DFT results

## film of orthorhombic CaH2 (011) on cubic Si (100)
r2SCAN+rVV10 results
shortest nearest-neighbor distance across the interface: 1.55 Å

## film of hexagonal Mg (10-10) on cuprite Cu2O (111)
r2SCAN+rVV10 results
shortest nearest-neighbor distance across the interface: 2.08 Å
interfacial dipole energy: -0.391 eV

## film of orthorhombic NiGe (001) on rhombohedral NaInS2 (10-14)
r2SCAN+rVV10 results
shortest nearest-neighbor distance across the interface: 2.37 Å
interfacial dipole energy: 0.822 eV

## film of fcc Cu (100) on cubic ZnSe (100)
r2SCAN+rVV10 results
shortest nearest-neighbor distance across the interface: 2.39 Å
interfacial dipole energy: -1.74 eV

## film of cubic YSb (100) on cubic ScPdSb (100)
r2SCAN+rVV10 results
shortest nearest-neighbor distance across the interface: 2.76 Å
interfacial dipole energy: 0.118 eV

## Pm-3m LaPb3(100) on Fd-3m Si(100)
r2SCAN+rVV10 results
shortest nearest-neighbor distance across the interface: 2.76 Å
interfacial dipole energy: -1.42 eV

## film of 3C-Ag (111) on wurtzite-kesterite Ag2ZnSiS4 (010)
r2SCAN+rVV10 results
shortest nearest-neighbor distance across the interface: 2.53 Å
interfacial dipole energy: -0.553 eV

## film of hexagonal WN (10-10) on orthorhombic SrZrO3 (010)
r2SCAN+rVV10 results
shortest nearest-neighbor distance across the interface: 2.00 Å
interfacial dipole energy: 1.63 eV

## film of face-centered cubic Al (100) on orthorhombic perovskite YScO3 (001), lattice match 4
r2SCAN+rVV10 results
shortest nearest-neighbor distance across the interface: 1.82 Å
interfacial dipole energy: 1.79 eV

## film of hexagonal La (0001) on trigonal SrZn2P2 (0001)
r2SCAN+rVV10 results
shortest nearest-neighbor distance across the interface: 2.92 Å
interfacial dipole energy: -0.611 eV

## film of cubic Si (111) on trigonal La2O3 (0001)
r2SCAN+rVV10 results
shortest nearest-neighbor distance across the interface: 1.71 Å

## film of full-Heusler Co2MnGe (111) on trigonal Pd3P2S8 (0001)
r2SCAN+rVV10 results
shortest nearest-neighbor distance across the interface: 2.17 Å
interfacial dipole energy: -1.54 eV